Task: estimate the r2SCAN with HSE06 band edges result for germanium substituting for carbon (Ge_C) in 4H-silicon carbide (substitutional 2b site bonded to 4 Si, mean bond length at the site 1.88 Å, chemical-potential limit that minimises the formation energy, μ_Ge − μ_Ge(elemental) = 0 eV, μ_C − μ_C(elemental) = -0.59 eV) (remark: not converged with the cell's size; not checked against measurements).
Answer: formation energy in the +1 charge state with the Fermi level at the valence band maximum 3.45 eV, formation energy in the 0 charge state with the Fermi level at the valence band maximum 4.10 eV and energy of defect formation with the Fermi level at the gap centre 4.10 eV